1. aqueous [Bi(C2H3O2)(H2O)6]²⁺, dodecahedral, singlet, ligand bound by 2 carboxyl O; ligand, in any protonation state: acetate: B3LYP-D4/C-PCM with no outer waters shortest distance from Bi to a coordinated carboxyl O atom 2.410 Å, d_max(Bi–O_carboxyl) 2.479 Å, shortest Bi–OH2 bond length 2.485 Å, max. bismuth–water bond length r(Bi–O_w) 2.638 Å